Simulation summary

Task: estimate the r2SCAN result for an H atom (neighbours Zn at 1.72 Å (which has 4 O), In at 2.13 Å (6 O); nearest O at 2.17 and 2.52 Å) with the most spin in its sphere at interstitial H (charge 0; as H on metal; nearest metals Zn at 1.7 Å, In at 2.1 Å, In at 2.7 Å, In at 3.1 Å and Ga at 3.3 Å) in amorphous InGaZnO4 (remark: a learned potential made the glass; the structure isn't a minimum in HSE06; this form is never the stable one in HSE06).
Answer: A_iso(¹H) 765 MHz, ¹H HFCC (smallest-magnitude principal component) 764 MHz, ¹H HFCC (intermediate-magnitude principal component) 764 MHz and principal hyperfine parameter Aii of ¹H (largest in magnitude) 768 MHz